First-principles data

formula & symmetry & case & functional & result \\
\hline
HfTiS3Se & Pm & +1% biaxial strain in the (100) plane & HSE06+D3 & longest S–neighbour distance in the first coordination sphere 2.526 Å; relative change in the (100) interplanar spacing -0.388 % \\
Nb₂TaHfS₈ & C2/m, #12 & (100)-plane biaxial strain: +2% & r2SCAN+D3(BJ) & longest S–neighbour distance in the first coordination sphere 2.570 Å; relative change in the (100) interplanar spacing -0.974 % \\
chalcostibite copper antimony disulphide & - & pressure: 4.5 GPa & DFT-HSE06 & longest S–neighbour distance in the first coordination sphere 2.427 Å; volume strain εV -7.107 % \\
C₁₄H₈S₂ & P2₁/c, #14 & pressure: 8 GPa & HSE06+D3 & longest S–neighbour distance in the first coordination sphere 1.704 Å; volume strain εV -25.12 % \\